Simulation summary

[DFT-PBEsol] delafossite PdCoO2, -1% strain applied along the [11-20] axis: average transverse strain = 0.250 %
[PBE+D3(BJ)] Pt2SnTe6 in #164, -1% strain applied along the [1-100] axis: average transverse strain = 0.357 %